Computed values

* orthorhombic ordered Mg₀.₅Zn₀.₅As [P2₁2₁2₁]: DFT (r2SCAN) ρ_calc 4.78 g/cm3, cohesive energy of the solid 2.61 eV per atom
* YFe15InSi15O48 [P1]: r²SCAN+U ρ_calc 4.14 g/cm3, energy relative to the most stable decomposition products 23 meV/atom
* CsMgAs [P4/nmm]: DFT (r2SCAN) ρ_calc 4.13 g/cm3, energy relative to the most stable decomposition products -137 meV/atom, cohesive energy of the solid 2.59 eV per atom
* triclinic C₁₂FrN₁₂O₁₁Rb₁₁S [P1]: r²SCANh ρ_calc 3.06 g/cm3, energy relative to the most stable decomposition products 48 meV/atom
* monoclinic AsCu₃SSe₃ [Cm]: DFT (r2SCAN) ρ_calc 5.41 g/cm3, energy relative to the most stable decomposition products 13 meV/atom, cohesive energy of the solid 3.35 eV per atom, density of states at the Fermi energy 0.20 per eV per atom
* trigonal FHMg₅O₅ [P3̄m1]: r²SCAN+rVV10 ρ_calc 3.29 g/cm3, energy relative to the most stable decomposition products 35 meV/atom, cohesive energy of the solid 5.09 eV per atom
* GdScO3 [Pnma]: DFT (r2SCAN) ρ_calc 6.64 g/cm3, energy relative to the most stable decomposition products -6 meV/atom, cohesive energy of the solid 7.11 eV per atom [measured: density = 6.638 g/cm³ (perovskite, from unit-cell volume)]
* tetragonal O₈Rb₂V₃ [P4bm]: r²SCAN+U ρ_calc 3.31 g/cm3, energy relative to the most stable decomposition products 10 meV/atom
* tetragonal ordered Ba₀.₂₅Sr₂.₇₅Fe₂O₆ [P4mm]: r²SCAN+U ρ_calc 5.22 g/cm3, energy relative to the most stable decomposition products 3 meV/atom
* rhombohedral Cu₃Pt₂ [R3̄m]: DFT (r2SCAN) ρ_calc 14.55 g/cm3, energy relative to the most stable decomposition products 33 meV/atom, cohesive energy of the solid 4.75 eV per atom, density of states at the Fermi energy 0.36 per eV per atom
* triclinic KSbTe₃O₁₂·H₂O [P1]: DFT (r2SCAN) ρ_calc 4.86 g/cm3, cohesive energy of the solid 3.77 eV per atom
* orthorhombic BaCrCsMnN₄ [Pbcm]: DFT (r2SCAN) ρ_calc 5.15 g/cm3, energy relative to the most stable decomposition products 13 meV/atom, cohesive energy of the solid 4.27 eV per atom
* BaNbO3 [Cmcm]: r²SCAN+rVV10 ρ_calc 6.66 g/cm3, energy relative to the most stable decomposition products 42 meV/atom, cohesive energy of the solid 6.66 eV per atom, density of states at the Fermi energy 0.24 per eV per atom
* InClF2 [Imma]: r²SCAN+rVV10 ρ_calc 4.65 g/cm3, energy relative to the most stable decomposition products 57 meV/atom, cohesive energy of the solid 3.73 eV per atom
* trigonal KTe₃Th₂ [P3̄m1]: DFT (r2SCAN) ρ_calc 6.96 g/cm3, cohesive energy of the solid 4.63 eV per atom, density of states at the Fermi energy 0.458 per eV per atom
* tetragonal As₃₂Ge₇PbSi₈Zn₁₆ [P4̄], spin-restricted: r²SCANh ρ_calc 5.14 g/cm3